DFT results

Calculations on an O vacancy with added N near the interface of amorphous HfO2 on amorphous SiO2 (0.8 Å into the amorphous SiO2 from interface 1) with HISS (remark: one site in one model; shallow levels aren't counted) yield a thermodynamically stable charge state with E_F at the valence band maximum of amorphous HfO2 of 1 e and a q(E_F = E_CBM), a-HfO2 of -1 e.